crystal; space group; case; functional; remark; result
LaRuNiGa2; P4/nmm; (100) surface, 8.7 Å thick layer; DFT (LDA); doubtful; DOS within ~0.2 eV of EF 0.615 states/eV per atom
Ba2HfS4; P21/m; neutral vacancy on the S sublattice (site 3 of 3), 28-site supercell, all Δμ = 0 relative to the elemental phases; SevenNet-0 (machine-learned potential); -; defect formation enthalpy ΔHf 2.49 eV
Sc3AuAl2; -; (110) film, about 10 Å thick, with In for the outermost Al; hybrid DFT (HSE06); -; WF 4.26 eV
CoNi2Ga3; P4/mmm; (110) surface, 8.0 Å thick layer; hybrid DFT (HSE06); -; WF 4.73 eV
NaNiO6I; P312; (11-20) surface, 7.4 Å thick layer; HISS; -; maximum local spin moment 0.836 μB
LaNiAs2; P4/nmm; (100) surface, 4.0 Å thick layer; DFT (r2SCAN); -; DOS within ~0.2 eV of EF 0.471 states/eV per atom
Ba2Pt5Ga4; Fmmm; -; DFT (r2SCAN); -; DOS within ~0.4 eV of EF 0.367 states/eV per atom
Pd3Se4; C2/m; -; rev-vdW-DF2; -; DOS within ~0.4 eV of EF 0.512 states/eV per atom